r2SCAN molecular dynamics gives the recoil ejection of GeH2 from the surface of H-passivated Si0.5Ge0.5(100)-2×1 (one H on every dimer atom) after an uptake of 0.8 HF/nm² (kick along the outward normal to the group GeH2 as a whole, which has 1 Ge-Si and 1 Ge-Ge bonds to the surface and whose Ge lies 1.38 Å below the highest atom, 1.22 nm² cell at 0 K, one trajectory after a recoil of 5.391 eV) a kinetic energy of the GeH2 along the normal (at 14.8 fs) of 4.54 eV, a kinetic energy of the GeH2 along the normal (at 29.8 fs) of 3.11 eV, a kinetic energy of the GeH2 along the normal (at 50.8 fs) of 1.51 eV, a kinetic energy of the GeH2 along the normal (at 85.3 fs) of 0.45 eV, a kinetic energy of the GeH2 along the normal (at 154.3 fs) of 0.09 eV and a kinetic energy of the GeH2 along the normal (at 289.3 fs) of 0.03 eV.